First-principles data

compound & case & method & remark & ΔE from the pre-impact slab and free projectile to the relaxed slab and everything that left it, at rest [eV] \\
\hline
fluorine-terminated silicon (100) in the 2×1 reconstruction (one F at each end of every dimer) & one impact of a neutral 15 eV Ar atom, incident along the normal, aimed at a point 0.1 Å from the highest Si atom, on a line that passes 0.59 Å from F 1.5 Å above the top and 0.10 Å from Si at the top, slab at 0 K & r²SCAN & not checked against measurements; one trajectory, not a mean & 2.82 \\
fluorinated monoclinic HfO2(-111), with 18.3 F per nm² & one impact of a neutral 15 eV Ar atom, incident along the normal, aimed at a point 0.1 Å from the highest atom, which is F, on a line that passes 0.08 Å from F 1.8 Å above the top and 0.69 Å from Hf at the top, slab at 0 K & r²SCAN & not checked against measurements; one trajectory, not a mean & 1.35 \\
clean Si0.5Ge0.5(100) p(2x2) slab with tilted dimers & one impact of a neutral 25 eV Ar atom, incident along the normal, aimed at a point 0.1 Å from the highest Si atom, on a line that passes 0.10 Å from Si 0.9 Å below the top and 1.97 Å from Ge 3.1 Å below the top, slab at 0 K & PBEsol on r2SCAN geometries & not checked against measurements; one trajectory, not a mean & 4.19 \\